DFT results

Q: What does r2SCAN give for trigonal WO in P-3m1?
A: The mass per unit volume is 12.71 g/cm3, the atomization energy per atom is 6.80 eV per atom and the total density of states (TDOS) at E_F is 0.17 per eV per atom.

Task: estimate the r2SCAN result for the (100) surface of Ca2Si in P4/nmm.
Answer: specific surface energy 0.59 J/m²

Task: estimate the r2SCAN+rVV10 result for MgSn3As2Br2 in P-3m1.
Answer: volume per atom 26.2 Å3/atom

Task: estimate the r2SCAN result for orthorhombic Cu4Ru2Si in Cmc21.
Answer: volume per atom 12.2 Å3/atom

Task: estimate the r2SCAN+rVV10 result for Ba2Bi in I4/mmm.
Answer: incompressibility 24 GPa

Q: What does r2SCAN+rVV10 give for triclinic Nb2Sn2O5 in P-1?
A: The E_f is -2.21 eV per atom.

Task: estimate the r2SCAN result for monoclinic Ru2SrO4 in P21/m.
Answer: E_f -1.61 eV per atom

Task: estimate the r2SCAN result for Na3Zr2ClO6 in Cm.
Answer: E_f -2.50 eV per atom

Q: What does r2SCAN give for monoclinic GaCuSi2N4 in Pc?
A: The mass per unit volume is 5.04 g/cm3 and the atomization energy per atom is 5.23 eV per atom.

Q: What does r2SCAN give for SrScO2 in P21/m?
A: The volume per atom is 16.8 Å3/atom.

Q: What does r2SCAN give for orthorhombic RhScB in Pmma?
A: The incompressibility is 181 GPa.

Q: What does r2SCAN+rVV10 give for orthorhombic VHf2N4 in Pnma (remark: the magnetic order is undecided)?
A: The maximum atomic magnetic moment μ_max is 0.69 μ_B, the net magnetization is 0.14 T, the magnitude of the spin polarization at the Fermi level is 73 % and the energy by which FM order is favored over the best competing order is 2 meV per magnetic atom.

Task: estimate the r2SCAN+rVV10 result for rhombohedral TlRb3At4 in R-3m.
Answer: incompressibility 13 GPa

Task: estimate the G0W0@r2SCAN result for rhombohedral Li4Si3B4F28 in R3.
Answer: computed difference between the direct and fundamental G0W0 band gaps without excitonic effects 0.00 eV

Task: estimate the r2SCAN result for monoclinic AlIn2O4 in P21/m.
Answer: mass per unit volume 5.94 g/cm3, energy relative to the most stable decomposition products 50 meV/atom and atomization energy per atom 5.06 eV per atom

Q: What does HSE06 give for orthorhombic Hf2PdO6 in Pnma?
A: The E_f is -2.48 eV per atom.